First-principles data

- Cd12Hg2Au6Pd5Rh2 in Cmmm, orthorhombic, (010)-oriented surface: RPBE DFT (RPBE) adsorption energy for O* 2.30 eV, DFT-RPBE OOH adsorption energy 4.02 eV, RPBE adsorption energy of O relative to that of OOH -1.72 eV
- Au13AgCu8Pd2 in Cmm2, orthorhombic, (001)-oriented surface, slab: large: RPBE DFT (RPBE) adsorption energy for O* 2.60 eV, DFT-RPBE OOH adsorption energy 4.30 eV, RPBE adsorption energy of O relative to that of OOH -1.70 eV
- Ag5Pt4PdF2 in P-3m1, trigonal, (0001)-oriented surface: RPBE DFT (RPBE) adsorption energy for O* 3.42 eV, DFT-RPBE OOH adsorption energy 4.61 eV, RPBE adsorption energy of O relative to that of OOH -1.19 eV
- Ge2Se3 in R-3m, rhombohedral, (0001)-oriented surface, slab: large: RPBE DFT (RPBE) adsorption energy for O* 2.34 eV, DFT-RPBE OOH adsorption energy 4.06 eV, RPBE adsorption energy of O relative to that of OOH -1.72 eV
- Pt4Cu4Al in I4/mmm, (301) surface: RPBE DFT (RPBE) adsorption energy for O* 0.63 eV, DFT-RPBE CO adsorption energy -1.46 eV, RPBE adsorption energy of O relative to that of CO 2.09 eV
- LaCu6Ti8O24 in Pm-3, (100) surface, slab: large: RPBE DFT (RPBE) adsorption energy for O* 2.85 eV, DFT-RPBE OOH adsorption energy 4.27 eV, RPBE adsorption energy of O relative to that of OOH -1.42 eV
- Cu3Ca in R-3m, rhombohedral, (0001)-oriented surface: RPBE (remark: relaxed again to a volume 8% larger than its try's) DFT (RPBE) adsorption energy for O* -0.75 eV, DFT-RPBE CO adsorption energy -1.02 eV, RPBE adsorption energy of O relative to that of CO 0.27 eV
- SnGaNi in R-3m, rhombohedral, (0001)-oriented surface: RPBE DFT (RPBE) adsorption energy for O* 1.28 eV, DFT-RPBE H2O adsorption energy -0.05 eV, RPBE adsorption energy of O relative to that of H2O 1.33 eV